First-principles data

amorphous SiO2 with 4.1 × 10¹⁴ OH groups/cm², reaction O-H* + O-SnMe3* → (O)2SnMe2* + CH4 (later ligand exchange; following O-H* + SnMe4 → O-SnMe3* + CH4; the grafted Sn is bonded to one O of the surface), calculated in a cell of 1.45 square nanometers by RPBE//r2SCAN+rVV10 (remark: r2SCAN+rVV10 missed its lab check on barriers; may be largely strain; one patch of a glass that a learned potential made) => Ea 1.79 eV, activation barrier for the reverse reaction, starting from the adsorbed products 1.94 eV